DFT results

Formula & Symmetry & System & Method & Remark & Result \\
\hline
Al$_{3}$Zn$_{4}$AgY$_{2}$ & P-4m2 & - & r2SCAN+D3(BJ) & doubtful & density of states within about 0.4 eV of the Fermi level 0.351 states/eV per atom \\
TaZr$_{5}$Si$_{4}$ & P4/m & neutral H interstitial defect (H$_\text{i}$), 30-atom cell & hybrid DFT (HSE06) & - & density of states within about 0.4 eV of the Fermi level 0.429 states/eV per atom \\
Zn$_{4}$CaGe$_{3}$ & P4/mmm & Sn dopant on a Ge site (Sn$_\text{Ge}$) (8-fold site), 1 in 12 & DFT (r2SCAN) & - & density of states within about 0.4 eV of the Fermi level 0.172 states/eV per atom \\
Y4SiSb2 & I-42d & Bi substituting for Sb, 1 in 8 & r2SCAN+rVV10 & - & density of states within about 0.4 eV of the Fermi level 0.761 states/eV per atom \\
Rh$_{5}$Y$_{2}$P$_{2}$ & P4/mmm & neutral vacancy on the P sublattice (V$_\text{P}$), 36-atom cell & DFT (r2SCAN) & - & density of states within about 0.4 eV of the Fermi level 0.545 states/eV per atom \\
Pd$_{3}$Ti$_{2}$Te$_{8}$Se$_{2}$ & P3m1 & Nb dopant on a Ti site (Nb$_\text{Ti}$) (next to 3 Se and 3 Te), 1 in 6 & rVV10 & - & density of states within about 0.4 eV of the Fermi level 0.668 states/eV per atom \\
Ti2C & I41/amd & - & hybrid DFT (HSE06) & - & density of states within about 0.4 eV of the Fermi level 0.324 states/eV per atom \\
Mg3NbFe8 & Cm & Pt substituting for Fe (site 3 of 4), 1 in 24 & hybrid DFT (HSE06) & - & density of states within about 0.4 eV of the Fermi level 0.435 states/eV per atom; spin polarisation near the Fermi level -17.14 %; net spin moment of the cell 58.63 μB; largest spin moment on one atom 3.151 μB \\